Calculated properties

At the DFT-PBEsol level, RbKZn2F6 (space group Fm-3m) (remark: doubtful) shows a hole mass (harmonic mean over directions) of 1.120 m_e.